First-principles data

amorphous In-Ga-Zn-O (In:Ga:Zn = 1:1:4), Zn atom (bonded to 5 O; to 4 O without the defect; 2.50 Å from the defect) at an O vacancy holding two H (charge +2; as one H on metal and a hydroxyl; the missing O was bonded to 4 Zn; nearest metals Zn at 2.0 Å, Zn at 2.3 Å, Zn at 2.3 Å, Zn at 2.3 Å and Zn at 3.5 Å) / DFT (r2SCAN) (remark: not checked against measurements; a learned potential made the glass; without the cell's charged background, about 0.2 eV higher per unit of positive charge; with the core hole its sign may differ) / initial-state Zn 1s binding-energy shift (relative to its element's mean in the defect-free film) -0.33 eV / initial-state Zn 1s binding-energy shift (relative to the same atom without the defect) -0.12 eV